Computed values

Li2GeSe3 (Imm2)
functional: DFT-PBEsol
lowest zone-center optical phonon frequency (negative if imaginary): 38.97 1/cm

La3CoSn (Pm-3m), -0.8% biaxial strain in the (111) plane
functional: DFT-r2SCAN
lowest zone-center optical phonon frequency (negative if imaginary): 60.58 1/cm

NbVRuC (P-3m1)
functional: DFT-PBEsol
lowest zone-center optical phonon frequency (negative if imaginary): 49.54 1/cm
phonon contribution to the basal-plane electrical resistivity at 300 K: 35.99 μΩ·cm
c-axis ρe-ph at 300 K: 70.51 μΩ·cm
electron-phonon interaction constant lambda: 0.787
average distance an electron travels between collisions at 300 K: 2.270 nm

MgV2S6 (C2/m), (001) biaxial strain, ε = +3%
functional: DFT-PBEsol
lowest zone-center optical phonon frequency (negative if imaginary): 68.62 1/cm

Sr2AgGa (Amm2)
functional: DFT-PBEsol
lowest zone-center optical phonon frequency (negative if imaginary): 84.31 1/cm
electron-phonon interaction constant lambda: 0.424
average distance an electron travels between collisions at 300 K: 5.403 nm

ordered BeS0.5Se0.5 (I-42d), at 15 GPa
functional: DFT-r2SCAN
lowest zone-center optical phonon frequency (negative if imaginary): 164.6 1/cm
orientation-averaged phonon thermal conductivity at 300 K: 90.63 W/m-K
in-plane (⊥ c) lattice thermal conductivity at 300 K: 90.46 W/m-K
lattice thermal conductivity κL along c at 300 K: 90.97 W/m-K
orientation-averaged phonon thermal conductivity at 300 K for isotopically pure material: 122.3 W/m-K

TaCo2Al (Fm-3m), -0.75% biaxial strain in the (001) plane
functional: DFT-HSE06
lowest zone-center optical phonon frequency (negative if imaginary): 198.2 1/cm

Ba3OS2 (P-3m1), +2.4% uniaxial strain along [1-100], other dimensions held
functional: MACE-MPA-0 (machine-learned potential)
lowest zone-center optical phonon frequency (negative if imaginary): -56.56 1/cm

Al2B (P-3m1), using the Al2C cell parameters
functional: r²SCAN+D3(BJ)
lowest zone-center optical phonon frequency (negative if imaginary): 289.2 1/cm

InGa5NPSb4 (Pmm2)
functional: DFT-PBEsol
lowest zone-center optical phonon frequency (negative if imaginary): 40.25 1/cm

Sr2MgSb2 (Cmc21), uniaxially strained by -1.6% along [001]
functional: DFT-PBEsol
lowest zone-center optical phonon frequency (negative if imaginary): 59.69 1/cm

Sr2AuSb (P4/mmm)
functional: PET-OMAD-S (machine-learned potential)
lowest zone-center optical phonon frequency (negative if imaginary): 31.32 1/cm